Computed values

Crystal; Case; Method; Remark; Highest occupied state of the slab's upper half relative to the vacuum level [eV]; Conduction band edge of the slab's upper half on the absolute (vacuum) scale [eV]
initially clean Ge(100)-p(2×2) with buckled dimers after adsorption of 1.6 O atoms per nm²; simulation cell with a 1.28 nm² cross-section parallel to the surface; r²SCAN+rVV10; "a rebuilt layer, which a real surface needn't reach; this method missed its lab check on level shifts"; -5.22; -4.58